Calculated properties

Calculations on a neutral Hf vacancy in HfTa2NbC4 (Pmm2) (32-atom cell, from the pure elements) with DFT (r2SCAN) (remark: doubtful) yield a ΔEf of 5.6 eV.

With hybrid DFT (HSE06), we obtain for the (112̄0) surface of MgHg₃ZnTe₅ (R3m) (6.8 Å thick film) a computed smallest valence-to-conduction band gap at the same k-point of 1.818 eV.

Calculations on a neutral Pd-on-Ag antisite in NbPd9Ag2 (P4/mmm) (24-atom cell, from the pure elements) with r2SCAN+D3(BJ) yield a ΔEf of 0.0 eV.

Calculations on a substitutional bromine impurity at the iodine site (Br(I)) (next to 2 In, 3 Rb and 1 Tl) in Rb₂TlInI₄ (P2/m) (1 of 16 replaced) with hybrid DFT (HSE06) yield a computed largest eigenvalue gap in the neighborhood of the Fermi level of 3.373 eV and a computed gap between the highest occupied and lowest unoccupied levels of 3.373 eV.

Calculations on Ag₅Te₂Se (C2/c) with DFT (r2SCAN) yield an average distance between Se and its 4 nearest neighbours of 2.574 Å.

Calculations on a substitutional boron impurity at the aluminum site (B(Al)) in NiAs-type AlAs (1 of 18 replaced) with DFT (r2SCAN) yield an a of 3.756 Å, a cell parameter along the c axis of 5.941 Å, a mean dopant-site bond length (CN = 6) of 2.473 Å and a relative change in volume per atom of 0.537 %.

Calculations on a substitutional calcium impurity at the chromium site (Ca(Cr)) in Cu3Au-type CrPt₃ (1 of 8 replaced) with r2SCAN+rVV10 yield a N(E) within ~0.4 eV of EF of 1.081 states/eV per atom, a degree of spin polarisation around EF of 44.86 % and a largest on-site spin moment of 3.161 μ_B.

With r2SCAN+SOC, we obtain for a neutral Pd vacancy in TaPdCu4 (F-43m) (24-atom cell) a N(E) within ~0.4 eV of EF of 0.479 states/eV per atom.

With PET-MAD-S 1.6 (machine-learned potential), we obtain for MgRh4Zn3 (R-3m) a bulk modulus B of 160 GPa.

With hybrid DFT (HSE06), we obtain for a neutral Ag vacancy in BaAg2F8 (I422) (33-atom cell, from the pure elements) (remark: doubtful) a ΔEf of 7.2 eV.

With HISS, we obtain for the (110) surface of FeRhPdZn (F4̄3m) (4.2 Å thick film) a work function φ of 4.6 eV.

With hybrid DFT (HSE06), we obtain for the (010) surface of ordered ZnSe₀.₅Te₀.₅ (Cm) (10.4 Å thick film) a valence band maximum below the vacuum level of 6.0 eV.